Calculated properties

Compound	System	Method	Remark	Log10 of the forward rate constant in s⁻¹ (200 °C)	Log10 of the forward rate constant in s⁻¹ (300 °C)	Log10 of the forward rate constant in s⁻¹ (400 °C)
reaction Sc(cyclo[C(CH2)CHCHCHCH])(MeCp)2* → Sc(MeCp)2* + cyclo[C(CH2)CHCHCHCH]* on Al/Sc-terminated Al3Sc(111)	-	harmonic transition-state theory on optB88-vdW//rev-vdW-DF2	the same calculation in rev-vdW-DF2 missed its lab check on barriers; a bond is so stretched that an adsorbate may be little more than its pieces; an adsorbate's ring lies on the surface, and has nearly left its metal; the surface itself rearranges	9.2	9.9	10.3
the reaction Ir(MeCp)(chd)* → Ir(cyclo[C(CH2)CHCHCHCH])(chd)* + H* on Ir(211) precovered with 7.7 O per nm²	1.82 nm² cell, chd: 1,3-cyclohexadiene	harmonic transition-state theory on optB88-vdW//rev-vdW-DF2	the same calculation in rev-vdW-DF2 missed its lab check on clean surfaces' barriers; an adsorbate's ring lies on the surface, and has nearly left its metal; an adsorbed state may be short-lived; may be too fast, as any rise to the separated fragments isn't counted	-0.4	1.9	3.5